DFT results

| Formula | Case | Method | Remark | Result |
|---|---|---|---|---|
| bare Mo(110) | reaction [C8H17S]* + MoO2Cl2 → Cl* + [C8H17S]MoO2Cl at a full inhibitor layer of 1-octanethiol (bound by OctSH → C8H17S* + ½ H2; 5.9 per nm²), less one molecule per cell,, 1.54 nm² cell, gas at 10 Pa | transition-state theory on optB88-vdW//r2SCAN+rVV10 | not checked against measurements; from a constrained structure, not a true saddle; the reference layer relaxed to a lower form; the top may be a constrained point on the way into the layer; with estimated vibrations | log10 of the surface reaction rate constant relative to the adsorbed state, k in s⁻¹, T = 400 °C 7.1 |
| amorphous HfO2 with 6.7 OH per nm² | reaction O-H* + HfCl4 → O-HfCl3* + HCl at a full inhibitor layer of butyl(dimethylamino)dimethylsilane (bound by SiMe2(nBu)(NMe2) + H* → SiC6H15* + C2H7N; 2.5 per nm²), 1.19 nm² cell, gas at 10 Pa | transition-state theory on HSE06-D3(BJ)//r2SCAN+rVV10 | not checked against measurements; from a constrained structure, not a true saddle; one patch of a glass that a learned potential made; the top may be a constrained point on the way into the layer; with estimated vibrations | log10 of the surface reaction rate constant relative to the adsorbed state, k in s⁻¹, T = 250 °C -1.7 |
| SiOCH model surface of methylated a-SiO₂ (2.8 Si-CH₃/nm², 1.4 OH/nm²) | reaction O-H* + Ru(EtCp)(NC4H4) → O-Ru(NC4H4)* + EtCpH (Ru(EtCp)(NC4H4) = (ethylcyclopentadienyl)(pyrrolyl)ruthenium), 1.45 nm² supercell, gas pressure 10 Pa | transition-state theory on ωB97M-V//r2SCAN+rVV10 | r2SCAN+rVV10 missed its lab check on sticking probabilities; a lower path may exist; one patch of a glass that a learned potential made; the slab may have a lower form | log10 of the surface reaction rate constant relative to the adsorbed state, k in s⁻¹, T = 250 °C -11.9 |
| clean copper (111) surface | reaction HfCl4 → HfCl3* + Cl* at a full inhibitor layer of benzoic acid (bound by PhCOOH → C7H5O2* + ½ H2; 5.4 per nm²), 1.48 nm² supercell, gas pressure 10 Pa | transition-state theory on rev-vdW-DF2//r2SCAN+rVV10 | not checked against measurements; an inhibitor lifts off the surface, over an unknown barrier; from a constrained structure, not a true saddle; includes a rearrangement of the surface; the inhibitors move aside, over an unknown barrier; the top may be a constrained point on the way into the layer; with estimated vibrations | log10 of the surface reaction rate constant relative to the adsorbed state, k in s⁻¹, T = 250 °C -5.1 |
| clean tungsten (110) surface | reaction [C4H9S]* + HfCp2Cl2 → Cl* + [C4H9S]Hf(C5H5)2Cl (HfCp2Cl2 = dichlorobis(cyclopentadienyl)hafnium) at a full inhibitor layer of butanethiol (bound by BuSH → C4H9S* + ½ H2; 6.1 per nm²), less one molecule per cell,, 1.48 nm² supercell, gas pressure 10 Pa | transition-state theory on rev-vdW-DF2//r2SCAN+rVV10 | not checked against measurements; from a constrained structure, not a true saddle; the reference layer relaxed to a lower form; with estimated vibrations | log10 of the surface reaction rate constant relative to the adsorbed state, k in s⁻¹, T = 250 °C -36.4 |
| clean ruthenium (101̄0) surface | reaction [C5H14NSi]* + Ru(EtCp)2 → EtCp* + [C5H14NSi]Ru(EtCp)* (Ru(EtCp)2 = bis(ethylcyclopentadienyl)ruthenium) at a full inhibitor layer of (dimethylamino)trimethylsilane (bound by SiMe3(NMe2) → SiC5H14N* + ½ H2; 2.2 per nm²), 0.92 nm² supercell, gas pressure 10 Pa | transition-state theory on rev-vdW-DF2//r2SCAN+rVV10 | not checked against measurements; from a constrained structure, not a true saddle; its electronic state is in doubt; r2SCAN+rVV10's magnetism here may be an artefact; with estimated vibrations | log10 of the surface reaction rate constant relative to the adsorbed state, k in s⁻¹, T = 250 °C -30.4 |
| pristine TiN(100) | reaction Mo(CO)6 → Mo(CO)5* + CO* at a full inhibitor layer of methanethiol (bound by MeSH → CH3S* + ½ H2; 6.2 per nm²), less one molecule per cell,, 1.78 nm² supercell, gas pressure 10 Pa | transition-state theory on optB88-vdW//r2SCAN+rVV10 | not checked against measurements; with estimated vibrations | log10 of the surface reaction rate constant relative to the adsorbed state, k in s⁻¹, T = 250 °C -3.2 |
| amorphous Si3N4 with 4.3 F and 4.3 NH per nm² | reaction N-H* + Ru(dmbd)(CO)3 → N-Ru(CO)3(dmbd·H)* (Ru(dmbd)(CO)3 = tricarbonyl(2,3-dimethylbutadiene)ruthenium), 1.16 nm² cell, gas at 10 Pa | transition-state theory on ωB97M-V//r2SCAN+rVV10 | r2SCAN+rVV10 missed its lab check on sticking probabilities; its edge-sharing tetrahedra may be unusually reactive; one patch of a glass that a learned potential made; the slab has a lower form; with estimated vibrations | log10 of the surface reaction rate constant relative to the adsorbed state, k in s⁻¹, T = 250 °C -9.6 |
| clean cobalt (0001) surface | reaction CoCp(CO)2 → Co(CO)2* + C5H5* (CoCp(CO)2 = dicarbonyl(cyclopentadienyl)cobalt), 0.84 nm² supercell, gas pressure 10 Pa | transition-state theory on rev-vdW-DF2//r2SCAN+rVV10 | this method missed its lab check on sticking probabilities; a higher saddle may lie on the way; a lower path may exist; a structure isn't fully relaxed; an unconfirmed saddle; other bonds change too; with estimated vibrations | log10 of the surface reaction rate constant relative to the adsorbed state, k in s⁻¹, T = 250 °C 10.4 |
| amorphous Al₂O₃ with 7.2 OH/nm² | reaction O-H* + Mo(NtBu)2(NMe2)2 → O-Mo(NtBu)2(NMe2)* + HNMe2 (Mo(NtBu)2(NMe2)2 = bis(tert-butylimido)bis(dimethylamido)molybdenum) at a full inhibitor layer of ethanol (bound by EtOH + OH* → C2H5O* + H2O; 5.4 per nm²), less one molecule per cell,, 1.11 nm² supercell, gas pressure 10 Pa | transition-state theory on ωB97M-V//r2SCAN+rVV10 | not checked against measurements; crowded by its periodic images; from a constrained structure, not a true saddle; one patch of a glass that a learned potential made; the slab has a lower form; the top may be a constrained point on the way into the layer; with estimated vibrations | log10 of the surface reaction rate constant relative to the adsorbed state, k in s⁻¹, T = 250 °C -12.1 |
| hydroxylated monoclinic ZrO2(-111), with 4.5 bridging OH per nm² | reaction Ru(acac)3 → Ru(acac)2* + acac* (Ru(acac)3 = tris(acetylacetonato)ruthenium), 1.33 nm² cell, gas at 10 Pa | transition-state theory on HSE06-D3(BJ)//r2SCAN+rVV10 | r2SCAN+rVV10 missed its lab check on sticking probabilities; a lower, reacted state exists; with estimated vibrations | log10 of the surface reaction rate constant relative to the adsorbed state, k in s⁻¹, T = 250 °C 2.3 |
| amorphous TiO2 with 4.1 OH per nm², carrying the product of O-H* + MoOCl4 → O-MoOCl3* + HCl | reaction MoOCl3* + H2 → MoHCl3(OH)*, 1.46 nm² cell, gas at 10 Pa | transition-state theory on ωB97M-V//r2SCAN+rVV10 | not checked against measurements; one patch of a glass that a learned potential made; with estimated vibrations | log10 of the surface reaction rate constant relative to the adsorbed state, k in s⁻¹, T = 250 °C -7.1 |